r²SCAN+rVV10 run on SnHfO4 (P-421m), -1.5% uniaxial strain along [110] finished: hole mass (harmonic mean over directions) = 1.685 m_e
DFT-LDA run on ZnInAlS4 (I-4) (remark: doubtful) finished: hole mass (harmonic mean over directions) = 0.433 m_e
GLLB-SC run on Ti2Si3C5 (P3m1), at p = 8 GPa finished: hole mass (harmonic mean over directions) = 1.896 m_e
DFT (PBE) run on Ba3Si6N2O12 (P-3) finished: hole mass (harmonic mean over directions) = 1.880 m_e
WC run on HfZrO4 (P-4m2), -1.6% uniaxial strain along [110] (remark: doubtful) finished: hole mass (harmonic mean over directions) = 1.234 m_e
GLLB-SC run on Hf3ZrS8 (C2/m) finished: hole mass (harmonic mean over directions) = 0.724 m_e
DFT (PBEsol) run on As4Se4BrClI2, free-standing 2D crystal, uniaxial strain εxx = +1.5%, x ∥ shortest lattice vector finished: hole mass (harmonic mean over directions) = 1.085 m_e, energy relative to the unstrained cell = 1.096 meV/atom, uniaxial stress, positive in tension = 0.811 N/m
PBE+D3(BJ) run on AsPN2Cl4 (Cm), under uniaxial strain of +1.5% in the [010] direction (remark: doubtful) finished: hole mass (harmonic mean over directions) = 3.310 m_e
DFT (PBEsol) run on Cs2SnBr3I3 (Fmm2) (remark: doubtful: the gap is so narrow that the bands may be inverted) finished: hole mass (harmonic mean over directions) = 0.628 m_e
GLLB-SC run on K2PtC2 (P-3m1), +2% biaxial (0001) strain at constant perpendicular cell length (remark: doubtful: the differences between the cells may be largely numerical noise or rounding) finished: hole mass (harmonic mean over directions) = 0.574 m_e
DFT (PBE) run on SnWO5 (Pmn21), -3% biaxial (001) strain at constant perpendicular cell length finished: hole mass (harmonic mean over directions) = 2.110 m_e, mean in-plane stress, positive in tension = -13.79 GPa
DFT (PBE) run on Li2VNbO6 (R3), on the lattice of Li2TaNbO6 finished: hole mass (harmonic mean over directions) = 2.621 m_e